compound	system	functional	remark	result
amorphous In-Ga-Zn-O (In:Ga:Zn = 1:4:1)	O atom (bonded to 1 In and 2 Ga; 3.38 Å from the defect) at an O vacancy (charge 0; the missing O was bonded to 2 Ga and 1 Zn; nearest metals Ga at 1.5 Å, Ga at 1.6 Å, Zn at 2.7 Å, Ga at 3.0 Å and Ga at 3.5 Å)	DFT-r2SCAN	such values missed their lab check; a learned potential made the glass	quadrupole coupling C_Q of ¹⁷O 5.48 MHz; field-gradient asymmetry η 0.15
amorphous In-Ga-Zn-O (In:Ga:Zn = 2:1:1)	O atom (bonded to 3 In and 1 Ga; 2.77 Å from the defect) at an O vacancy (charge 0; the missing O was bonded to 3 In and 1 Zn; nearest metals In at 1.8 Å, Zn at 2.1 Å, In at 2.3 Å, In at 2.3 Å and Ga at 3.3 Å)	HSE06 on r²SCAN geometries	such values missed their lab check; a learned potential made the glass	quadrupole coupling C_Q of ¹⁷O -3.11 MHz
amorphous Ga2O3	O atom (bonded to 3 Ga at 1.83 to 1.98 Å), defect-free, quenched sample 6	r²SCAN with semicore states	such values missed their lab check; a learned potential made the glass	quadrupole coupling C_Q of ¹⁷O 5.83 MHz
amorphous In-Ga-O with In:Ga = 1:5	O atom (bonded to 2 In and 2 Ga; 2.89 Å from the defect) at an O vacancy holding one H (charge +1; as H on metal; the missing O was bonded to 1 In and 2 Ga; nearest metals Ga at 1.7 Å, In at 2.1 Å, Ga at 2.3 Å, Ga at 3.2 Å and Ga at 3.4 Å)	LAK on r²SCAN geometries	such values missed their lab check; a learned potential made the glass	quadrupole coupling C_Q of ¹⁷O -3.03 MHz
amorphous In-Zn-O with In:Zn = 1:5	O atom (bonded to 1 In and 2 Zn; to 1 In and 3 Zn without the defect; 2.85 Å from the defect) at an O vacancy holding one H (charge -1; as H on metal; the missing O was bonded to 1 In and 3 Zn; nearest metals Zn at 1.6 Å, Zn at 1.9 Å, In at 2.1 Å, Zn at 2.5 Å and Zn at 3.1 Å)	DFT-r2SCAN	such values missed their lab check; a learned potential made the glass; it may ionize in a larger cell; metals trap two of the electrons, and in HSE06 such forms are almost never as stable as charge +1	quadrupole coupling C_Q of ¹⁷O 4.38 MHz; field-gradient asymmetry η 0.41
amorphous In-Ga-Zn-O (In:Ga:Zn = 2:3:1)	O atom (of a hydroxyl; neighbours In at 2.20 Å (which has 6 O), In at 2.22 Å (6 O); H at 0.974 Å; 0.97 Å from the defect) at interstitial H (charge +1; as a hydroxyl; nearest metals Ga at 2.6 Å, In at 2.7 Å, In at 2.7 Å, Zn at 3.2 Å and Ga at 3.2 Å)	LAK on r²SCAN geometries	such values missed their lab check; a learned potential made the glass; includes a lasting rearrangement of the glass; the sign means little, as η is near 1	quadrupole coupling C_Q of ¹⁷O -6.23 MHz; field-gradient asymmetry η 0.81
amorphous In-Ga-Zn-O (In:Ga:Zn = 3:1:2)	O atom (bonded to 2 In and 1 Zn; 2.77 Å from the defect) at an O vacancy with one H 2.8 Å away (charge -1; as H on metal; the missing O was bonded to 2 In, 1 Ga and 1 Zn; the metals nearest to the vacant site are In at 1.5 Å, In at 2.1 Å, Zn at 2.2 Å, Ga at 2.2 Å and Ga at 3.4 Å)	HSE06 on r²SCAN geometries	such values missed their lab check; a learned potential made the glass; metals trap two of the electrons, and in HSE06 such forms are almost never as stable as charge +1	quadrupole coupling C_Q of ¹⁷O 3.80 MHz
amorphous In-Ga-Zn-O (In:Ga:Zn = 3:2:1)	O atom (of a hydroxyl; neighbours Ga at 1.93 Å (which has 5 O), In at 2.23 Å (6 O); H at 0.987 Å; 0.99 Å from the defect) at interstitial H (charge +1; as a hydroxyl; nearest metals Ga at 2.4 Å, In at 2.6 Å, Ga at 2.7 Å, Ga at 3.1 Å and Ga at 3.2 Å)	LAK on r²SCAN geometries	such values missed their lab check; a learned potential made the glass; includes a lasting rearrangement of the glass	quadrupole coupling C_Q of ¹⁷O 5.93 MHz; field-gradient asymmetry η 0.71
amorphous In-Ga-O with In:Ga = 2:1	O atom (bonded to 2 In and 1 Ga; 3.75 Å from the defect) at interstitial H (charge +1; as a hydroxyl; nearest metals In at 2.4 Å, In at 2.4 Å, In at 2.7 Å, Ga at 2.7 Å and Ga at 2.9 Å)	LAK on r²SCAN geometries	such values missed their lab check; a learned potential made the glass	quadrupole coupling C_Q of ¹⁷O 3.53 MHz
amorphous Ga-Zn oxide (Ga:Zn = 2:1)	O atom (bonded to 1 Ga and 2 Zn; 2.80 Å from the defect) at an O vacancy (charge 0; the missing O was bonded to 2 Ga and 1 Zn; nearest metals Ga at 1.5 Å, Ga at 1.6 Å, Zn at 3.3 Å, Ga at 3.3 Å and Ga at 3.5 Å)	DFT-r2SCAN	such values missed their lab check; a learned potential made the glass	quadrupole coupling C_Q of ¹⁷O 4.72 MHz; field-gradient asymmetry η 0.86
amorphous Ga-Zn-O with Ga:Zn = 1:1	O atom (bonded to 3 Ga; 3.37 Å from the defect) at interstitial H (charge +1; as a hydroxyl; nearest metals Zn at 2.5 Å, Ga at 2.5 Å, Ga at 2.5 Å, Ga at 2.6 Å and Zn at 2.8 Å)	LAK on r²SCAN geometries	such values missed their lab check; a learned potential made the glass; includes a lasting rearrangement of the glass	quadrupole coupling C_Q of ¹⁷O 5.94 MHz
amorphous In-Ga-Zn-O (In:Ga:Zn = 2:1:3)	O atom (bonded to 1 In, 1 Ga and 2 Zn; 3.03 Å from the defect) at an O vacancy holding two H (charge 0; as two H on metals; the missing O was bonded to 2 In and 2 Zn; nearest metals In at 2.2 Å, In at 2.2 Å, Zn at 2.4 Å, Zn at 3.1 Å and Zn at 3.1 Å)	LAK on r²SCAN geometries	such values missed their lab check; a learned potential made the glass	quadrupole coupling C_Q of ¹⁷O 2.14 MHz
amorphous In-Zn-O with In:Zn = 5:1	O atom (bonded to 4 In at 2.18 to 2.38 Å), defect-free, melt-quenched sample 6	LAK on r²SCAN geometries	such values missed their lab check; a learned potential made the glass	quadrupole coupling C_Q of ¹⁷O -1.78 MHz
amorphous In-Ga oxide (In:Ga = 1:2)	O atom (bonded to 2 In and 1 Ga at 1.84 to 2.17 Å), defect-free, quenched sample 7	LAK on r²SCAN geometries	such values missed their lab check; a learned potential made the glass	quadrupole coupling C_Q of ¹⁷O 3.80 MHz
amorphous In-Ga-Zn oxide (In:Ga:Zn = 10:1:1)	O atom (bonded to 3 In and 1 Zn; 3.51 Å from the defect) at an O vacancy with one H 3.1 Å away (charge -1; as H on metal; the missing O was bonded to 4 In; the metals nearest to the vacant site are In at 1.7 Å, In at 1.9 Å, In at 2.2 Å, In at 3.1 Å and In at 3.7 Å)	DFT-r2SCAN	such values missed their lab check; a learned potential made the glass; it may ionize in a larger cell; metals trap two of the electrons, and in HSE06 such forms are almost never as stable as charge +1	quadrupole coupling C_Q of ¹⁷O 3.35 MHz; field-gradient asymmetry η 0.69
amorphous In-Zn-O with In:Zn = 2:1	O atom (bonded to 2 In and 2 Zn; 3.41 Å from the defect) at an O vacancy (charge 0; the missing O was bonded to 3 In and 1 Zn; nearest metals In at 2.0 Å, In at 2.1 Å, In at 2.5 Å, Zn at 2.8 Å and In at 3.0 Å)	HSE06 on r²SCAN geometries	such values missed their lab check; a learned potential made the glass; it may ionize in a larger cell; the sign means little, as η is near 1	quadrupole coupling C_Q of ¹⁷O -2.65 MHz
amorphous In-Ga-O with In:Ga = 1:1	O atom (bonded to 3 Ga; 2.74 Å from the defect) at interstitial H (charge -1; as H on metal; nearest metals Ga at 1.5 Å, Ga at 2.6 Å, Ga at 2.9 Å, In at 2.9 Å and Ga at 3.0 Å)	LAK on r²SCAN geometries	such values missed their lab check; a learned potential made the glass; usually not the lowest form at this charge; includes a lasting rearrangement of the glass	quadrupole coupling C_Q of ¹⁷O 4.07 MHz
amorphous In-Ga-Zn oxide (In:Ga:Zn = 1:3:6)	O atom (bonded to 2 Ga and 1 Zn; 3.17 Å from the defect) at an O vacancy (charge +2; the missing O was bonded to 1 Ga and 3 Zn; nearest metals Zn at 2.0 Å, Zn at 2.1 Å, Zn at 2.1 Å, Ga at 2.5 Å and Zn at 3.2 Å)	LAK on r²SCAN geometries	such values missed their lab check; a learned potential made the glass	quadrupole coupling C_Q of ¹⁷O 4.77 MHz
amorphous In-Zn oxide (In:Zn = 1:2)	O atom (bonded to 1 In and 3 Zn; 2.96 Å from the defect) at interstitial H (charge -1; as a hydroxyl; nearest metals Zn at 2.2 Å, Zn at 2.4 Å, Zn at 2.5 Å, Zn at 2.5 Å and Zn at 2.6 Å)	HSE06 on r²SCAN geometries	such values missed their lab check; a learned potential made the glass; it may ionize in a larger cell; metals trap two of the electrons, and in HSE06 such forms are almost never as stable as charge +1; includes a lasting rearrangement of the glass	quadrupole coupling C_Q of ¹⁷O -2.86 MHz
amorphous In-Ga-Zn oxide (In:Ga:Zn = 5:1:3)	O atom (bonded to 3 In and 1 Zn; 3.05 Å from the defect) at interstitial H (charge -1; as a hydroxyl; nearest metals Zn at 2.6 Å, Zn at 2.6 Å, In at 2.6 Å, In at 2.6 Å and Ga at 2.7 Å)	LAK on r²SCAN geometries	such values missed their lab check; a learned potential made the glass; metals trap two of the electrons, and in HSE06 such forms are almost never as stable as charge +1; includes a lasting rearrangement of the glass	quadrupole coupling C_Q of ¹⁷O -1.96 MHz
amorphous In-Ga-O with In:Ga = 3:1	O atom (bonded to 4 In; 2.81 Å from the defect) at interstitial H (charge -1; as H on metal; nearest metals In at 1.8 Å, In at 2.1 Å, In at 2.8 Å, In at 2.9 Å and In at 3.5 Å)	DFT-r2SCAN	such values missed their lab check; a learned potential made the glass; usually not the lowest form at this charge; the sign means little, as η is near 1	quadrupole coupling C_Q of ¹⁷O 2.47 MHz; field-gradient asymmetry η 0.95
amorphous Ga-Zn-O with Ga:Zn = 5:1	O atom (bonded to 2 Ga and 2 Zn; 3.74 Å from the defect) at interstitial H (charge -1; as H on metal; nearest metals Zn at 1.7 Å, Ga at 1.7 Å, Zn at 2.8 Å, Ga at 3.1 Å and Ga at 3.1 Å)	LAK on r²SCAN geometries	such values missed their lab check; a learned potential made the glass; usually not the lowest form at this charge	quadrupole coupling C_Q of ¹⁷O -2.92 MHz
amorphous Ga-Zn-O with Ga:Zn = 1:2	O atom (of a hydroxyl; neighbours Ga at 2.04 Å (which has 5 O), Zn at 2.08 Å (4 O); H at 0.979 Å; 0.98 Å from the defect) at interstitial H (charge +1; as a hydroxyl; nearest metals Ga at 2.4 Å, Zn at 2.5 Å, Zn at 2.6 Å, Zn at 2.8 Å and Ga at 2.9 Å)	LAK on r²SCAN geometries	such values missed their lab check; a learned potential made the glass; includes a lasting rearrangement of the glass	quadrupole coupling C_Q of ¹⁷O -6.38 MHz; field-gradient asymmetry η 0.74
amorphous phase of InGaZnO4 (3 K/ps quench)	O atom (bonded to 1 In, 1 Ga and 1 Zn; 2.24 Å from the defect) at an O vacancy (charge +2; the missing O was bonded to 1 In, 1 Ga and 1 Zn; nearest metals In at 2.1 Å, Ga at 2.4 Å, Zn at 2.7 Å, Ga at 3.6 Å and Ga at 3.7 Å)	HSE06 on r²SCAN geometries	such values missed their lab check; a learned potential made the glass; includes a lasting rearrangement of the glass	quadrupole coupling C_Q of ¹⁷O 5.53 MHz